[PBEsol+SOC] BaSr2FeSn2O9 (P-3m1): electronic DOS in a window of about ±0.4 eV centered on the Fermi energy = 0.214 states/eV per atom, largest atomic spin magnetic moment = 3.189 μ_B, largest single-atom μ_orb (magnitude) = 0.009 μ_B
[PET-MAD-S 1.6 (machine-learned potential)] PtAg4 (R-3m), Cd substituting for Ag (next to 12 Ag), 1 in 28: substitution energy = -0.20 eV
[HSE06+D3(BJ)] 1T-HfSe₂ (No. 164), iodine substituting for selenium, on 1 of 18 sublattice sites (remark: doubtful: it includes the strain energy of another functional's geometry): substitution energy = 0.58 eV
[SevenNet-0 (machine-learned potential)] Mg₇Sn (No. 139), indium substituting for tin, on 1 of 9 sublattice sites: substitution energy = 0.11 eV
[r2SCAN+SOC] PdPt₃Ge₂ (No. 26), neutral vacant platinum site (site 3 of 3), 24-atom supercell: electronic DOS in a window of about ±0.4 eV centered on the Fermi energy = 0.224 states/eV per atom
[r2SCAN] WMo₂Al (No. 225): electronic DOS in a window of about ±0.4 eV centered on the Fermi energy = 0.816 states/eV per atom
[r2SCAN+SOC] Hf₃Ti₃C₂N₄ (No. 156), tungsten substituting for hafnium (site 3 of 3), on 1 of 12 sublattice sites: electronic DOS in a window of about ±0.4 eV centered on the Fermi energy = 0.314 states/eV per atom
[PET-OMAD-S (machine-learned potential)] Hf₃RhPd₂Al₃ (No. 189) (remark: without LO-TO splitting): highest phonon wavenumber at q = 0 (without LO–TO splitting) = 313 cm^-1
[revPBE0] stannite-type Cu₂CdSnTe₄, sulfur substituting for tellurium, 12.5% S substitution: calculated HOMO-LUMO gap = 1.138 eV
[HSE12] TiTaCo₃Cu (No. 160): electronic DOS in a window of about ±0.4 eV centered on the Fermi energy = 0.492 states/eV per atom
[r2SCAN+SOC] SrPt3Ga2 (P6/mmm), neutral Sr-on-Ga antisite, 36-atom cell: electronic DOS in a window of about ±0.4 eV centered on the Fermi energy = 0.296 states/eV per atom
[SG4] SrCaCr2O8 (I-4m2): one-third of the trace of the high-frequency dielectric tensor = 3.377, mean long-wavelength refractive index = 1.838, ne − no = 0.122
[PBEsol] La2Rh3Al (R-3m), neutral Rh-on-La antisite, 24-atom cell, from the pure elements: E_form = 2.03 eV
[r2SCAN] Sc3HfCu2 (P4/mmm), (110) surface, 4.5 Å film: WF = 3.28 eV
[PBEsol] Mg₈Rh₂Au (No. 12) (remark: without LO-TO splitting): highest phonon wavenumber at q = 0 (without LO–TO splitting) = 324 cm^-1
[HSE06] ordered Si₀.₅Sn₀.₅ (No. 186), (11-20)-oriented surface, H-capped slab of thickness 6.3 Å: conduction band minimum below the vacuum level = 2.83 eV
[SevenNet-0 (machine-learned potential)] Mg3CdZn4O8 (C2): Voigt–Reuss–Hill shear modulus = 32.18 GPa, E_VRH = 87.97 GPa, VRH Poisson's ratio = 0.367
[HSE06] Ta4NbW (P4/mmm), (101) surface, 9.3 Å film (remark: doubtful: it includes the strain energy of another functional's geometry): surface energy per unit area = 2.98 J/m^2
[EAM (force field)] Pt₂CoPdNi₁₂ (No. 42): Voigt–Reuss–Hill shear modulus = 65.49 GPa, E_VRH = 175.7 GPa, highest Γ-point phonon frequency of the simulation cell = 297.3 cm^-1, mixing energy relative to PtCoNi₆ and PtPdNi₆ in the Pmm2 structure = 0.799 meV per atom, VRH Poisson's ratio = 0.342, polycrystalline P-wave velocity = 4.880 km/s
[HSE06] MoPd₂Au₂ (No. 164), (10-10)-oriented surface, d_slab = 4.8 Å: electronic DOS in a window of about ±0.2 eV centered on the Fermi energy = 0.334 states/eV per atom
[r2SCAN+SOC] PdPt3S4 (P42/m), neutral Pd-on-S antisite, 32-atom cell, from the pure elements: E_form = 2.84 eV
[SCAN+rVV10] Sn₄Hg₂SeS₂Te₃ (No. 6) (remark: doubtful: it includes the strain energy of another functional's geometry): ΔEf = -0.24 eV atom⁻¹
[PBEsol] Hf₆VC₇ (No. 12), neutral vacant hafnium site (site 3 of 3), 42-atom simulation cell, with respect to the elemental phases: E_form = 8.48 eV
[HSE06] BeCd3S2Te2 (R3m): calculated largest spacing between adjacent energy levels near the Fermi level = 0.999 eV, calculated HOMO-LUMO gap = 0.999 eV
[PBEsol] Na₂AgPO₄ (No. 121), (100)-oriented surface, d_slab = 12.1 Å: surface energy per unit area = 0.76 J/m^2
[HSE06+D3] Al₂Ga₄Te₃S₃ (No. 8): average bond length from Al to its 4 closest atoms = 2.469 Å
[r2SCAN] RbAlS₂ (No. 5), zinc substituting for aluminum (site 1 of 2), 12.5% Zn substitution: lattice constant a = 12.44 Å, b-axis lattice constant = 7.186 Å, cell length c = 5.838 Å, average distance from the dopant site to its 4 nearest neighbors = 2.339 Å, volume change per atom = 0.078 %
[PBEsol] MgSn₂ (No. 12), (001)-oriented surface, d_slab = 8.6 Å: electronic DOS in a window of about ±0.2 eV centered on the Fermi energy = 0.277 states/eV per atom
[r2SCAN] In₃Al₃N₅As (No. 8): density = 5.418 g/cm³, average nearest-neighbor distance ⟨dNN⟩ = 2.023 Å, lattice constant a = 13.02 Å, b-axis lattice constant = 3.384 Å, cell length c = 8.331 Å, angle between the a and c axes of the conventional cell = 107.8 deg
[r2SCAN+D3(BJ)-ATM+SOC] Mg2AuAg (Fm-3m), (110) surface, 6.9 Å film: WF = 4.04 eV
[PET-OMat-S (machine-learned potential)] ordered Mg₀.₇₅Zn₀.₂₅Se (No. 215): compression modulus = 47 GPa
[HISS] RhNbO4 (P2/c): calculated band gap = 2.90 eV